Simulation summary

[PET-OMat-S (machine-learned potential)] Ni5Ge (space group C2/m): lowest ω_opt(Γ) (< 0 if imaginary) = 144.6 cm^-1
[MACE-MPA-0 (machine-learned potential)] PtPdGeSi (space group P4mm, No. 99): lowest ω_opt(Γ) (< 0 if imaginary) = 87.29 cm^-1
[SevenNet-0 (machine-learned potential)] Al7P5Sb2 (space group R3m): lowest ω_opt(Γ) (< 0 if imaginary) = 33.21 cm^-1
[rVV10] SrVMnP2 (space group I-4m2, No. 119) (remark: doubtful): lowest ω_opt(Γ) (< 0 if imaginary) = 106.2 cm^-1
[PBEsol] antifluorite dimagnesium silicide, under uniaxial strain of +2.4% in the [111] direction, other dimensions fixed: lowest ω_opt(Γ) (< 0 if imaginary) = 249.7 cm^-1
[MACE-MPA-0 (machine-learned potential)] MnPtP (space group P4/nmm, No. 129): lowest ω_opt(Γ) (< 0 if imaginary) = -65.03 cm^-1
[r²SCAN] BaCu2Ga2 (space group P4/nmm, No. 129): lowest ω_opt(Γ) (< 0 if imaginary) = -43.20 cm^-1
[SevenNet-0 (machine-learned potential)] Ba2Ni4Zn3Ga (space group P-4m2): lowest ω_opt(Γ) (< 0 if imaginary) = 13.81 cm^-1
[PET-MAD-S 1.6 (machine-learned potential)] Cs2PbF2Cl4 (space group I4/mmm): lowest ω_opt(Γ) (< 0 if imaginary) = -28.65 cm^-1
[PBEsol] ScPt5P (space group P4/mmm, No. 123): lowest ω_opt(Γ) (< 0 if imaginary) = 78.50 cm^-1
[PET-OMat-S (machine-learned potential)] Na3Cu3P2S8 (space group P1): lowest ω_opt(Γ) (< 0 if imaginary) = 46.45 cm^-1
[MACE-MPA-0 (machine-learned potential)] MgInMnCl6 (space group P312, No. 149): lowest ω_opt(Γ) (< 0 if imaginary) = 65.42 cm^-1
[PBEsol] CuSiSbS (space group R3m, No. 160): lowest ω_opt(Γ) (< 0 if imaginary) = 56.19 cm^-1, onset energy of strong light absorption (abs. coeff. 10/μm) = 1.568 eV, 589 nm reflectivity = 40.42 %, real part of the complex refractive index at 589 nm = 4.210, optical extinction coefficient at a wavelength of 589 nm = 1.059, real part of the complex refractive index at 193 nm = 1.641
[MACE-MPA-0 (machine-learned potential)] CuCa2GaTe4 (space group I-42m, No. 121): lowest ω_opt(Γ) (< 0 if imaginary) = 38.36 cm^-1
[PBEsol] Co2NiAg (space group P21/m, No. 11): lowest ω_opt(Γ) (< 0 if imaginary) = 62.10 cm^-1
[MACE-MPA-0 (machine-learned potential)] In2Al4N5Sb (space group P3m1, No. 156): lowest ω_opt(Γ) (< 0 if imaginary) = 25.98 cm^-1
[PBEsol] Au2Ag6Sb (space group Immm, No. 71): lowest ω_opt(Γ) (< 0 if imaginary) = 54.03 cm^-1
[PBEsol+SOC] Rh2AgGe (space group Fm-3m): lowest ω_opt(Γ) (< 0 if imaginary) = 154.5 cm^-1
[PET-OMAD-S (machine-learned potential)] Sr3Ag2Zn2As4 (space group P-3m1, No. 164): lowest ω_opt(Γ) (< 0 if imaginary) = 41.01 cm^-1
[PET-OMat-S (machine-learned potential)] RhNi2Sn (space group P4/mmm): lowest ω_opt(Γ) (< 0 if imaginary) = 103.0 cm^-1
[EAM (force field)] Co3Ag3Cu (space group Cm, No. 8): lowest ω_opt(Γ) (< 0 if imaginary) = 62.78 cm^-1
[PBEsol] NbRuN (space group P4/nmm, No. 129): lowest ω_opt(Γ) (< 0 if imaginary) = 96.95 cm^-1
[PET-OMat-S (machine-learned potential)] CaVNO2 (space group I4/mcm): lowest ω_opt(Γ) (< 0 if imaginary) = -572.8 cm^-1
[HISS] LaYSbP (space group R3m, No. 160): lowest ω_opt(Γ) (< 0 if imaginary) = 103.2 cm^-1